Simulation summary

- Ni3S2 in R32, +1.5% biaxial strain in the (0001) plane: rev-vdW-DF2 density of states within about 0.2 eV of the Fermi level 0.425 states/eV per atom, energy relative to the unstrained cell 4.914 meV/atom, mean in-plane stress, positive in tension 4.034 GPa
- Al4PtCoCu2 in Cmmm: r2SCAN+rVV10 density of states within about 0.2 eV of the Fermi level 0.218 states/eV per atom, spin polarisation near the Fermi level 1.78 %, largest spin moment on one atom 1.118 μB
- AgCu3Ni2Sn2 in R3m: PBE density of states within about 0.2 eV of the Fermi level 0.414 states/eV per atom
- TaHf3C3Sn in P3m1, at 6 GPa: AM05 density of states within about 0.2 eV of the Fermi level 0.455 states/eV per atom
- Si4GeC2Sn in Pm: GFN1-xTB (tight binding) density of states within about 0.2 eV of the Fermi level 0.309 states/eV per atom
- nickel monosilicide in Pmmn, +1.5% biaxial strain in the (001) plane, other dimensions held: r²SCAN density of states within about 0.2 eV of the Fermi level 0.280 states/eV per atom, mean Fermi velocity 5.939 10⁵ m/s
- V2TaN3 in I4/mmm: PBE density of states within about 0.2 eV of the Fermi level 0.743 states/eV per atom
- NbZrCN in P4/mmm, +1% biaxial strain in the (001) plane: LDA (VWN) density of states within about 0.2 eV of the Fermi level 0.368 states/eV per atom, mean Fermi velocity 7.715 10⁵ m/s
- NiO8F2, sheet: PBEsol density of states within about 0.2 eV of the Fermi level 0.527 states/eV per atom, spin polarisation near the Fermi level -87.23 %, largest spin moment on one atom 1.364 μB
- BiAgLi2 in F-43m, +1% uniaxial strain along [001]: r2SCAN+D4 density of states within about 0.2 eV of the Fermi level 0.020 states/eV per atom
- palladium(II) selenide in P6_3/mmc: PBEsol density of states within about 0.2 eV of the Fermi level 0.462 states/eV per atom, mean Fermi velocity 4.915 10⁵ m/s, energy relative to the P42/m structure 24.28 meV/atom
- Ta2CN in P3m1, -3% biaxial strain in the (0001) plane, other dimensions held: rev-vdW-DF2 density of states within about 0.2 eV of the Fermi level 0.533 states/eV per atom, mean Fermi velocity 3.861 10⁵ m/s
- AlCu2Ni in Cmmm: LAK density of states within about 0.2 eV of the Fermi level 0.497 states/eV per atom, mean Fermi velocity 4.894 10⁵ m/s
- W3Nb in Cmmm: PW91 density of states within about 0.2 eV of the Fermi level 0.410 states/eV per atom, mean Fermi velocity 7.304 10⁵ m/s
- MoNbS3Se in P3m1: r2SCAN+rVV10 density of states within about 0.2 eV of the Fermi level 0.432 states/eV per atom
- VTaS5 in Pm: SCAN density of states within about 0.2 eV of the Fermi level 0.402 states/eV per atom
- PtNi3Si4 in Cmmm: PBEsol density of states within about 0.2 eV of the Fermi level 0.333 states/eV per atom
- AlNi2Ga in Fm-3m: PBE density of states within about 0.2 eV of the Fermi level 0.420 states/eV per atom, mean Fermi velocity 7.226 10⁵ m/s
- GaIn3 in Cmmm, at 2 GPa: PBEsol density of states within about 0.2 eV of the Fermi level 0.425 states/eV per atom
- InAg in P4/mmm, +3% biaxial strain in the (110) plane, other dimensions held: PBEsol density of states within about 0.2 eV of the Fermi level 0.347 states/eV per atom, mean Fermi velocity 12.32 10⁵ m/s, energy relative to the unstrained cell 16.46 meV/atom, mean in-plane stress, positive in tension 4.076 GPa
- NiCoMo2Si2 in R-3m, +1.5% uniaxial strain along [11-20]: PBEsol density of states within about 0.2 eV of the Fermi level 0.662 states/eV per atom, energy relative to the unstrained cell 1.328 meV/atom, uniaxial stress, positive in tension 2.180 GPa
- AuGe2 in Fm-3m: LAK density of states within about 0.2 eV of the Fermi level 0.487 states/eV per atom, mean Fermi velocity 9.408 10⁵ m/s
- Ni5FeMn2 in Pmmm: PBE density of states within about 0.2 eV of the Fermi level 0.994 states/eV per atom, spin polarisation near the Fermi level 21.36 %, largest spin moment on one atom 2.841 μB
- anti-NiAs-type niobium mononitride: SCAN density of states within about 0.2 eV of the Fermi level 0.180 states/eV per atom